First-principles data

According to r²SCAN, Mg6GaGe2 in Immm has a gallium electric field gradient (Vzz) of 5.29 ×10²¹ V/m², a η of the EFG at Ga of 0.06, an absolute value of the nuclear quadrupole coupling constant of gallium of 21.9 MHz, a max. NQR freq. (Ga) of 10.9 MHz, a germanium electric field gradient (Vzz) of -1.24 ×10²¹ V/m² and a η of the EFG at Ge of 0.61.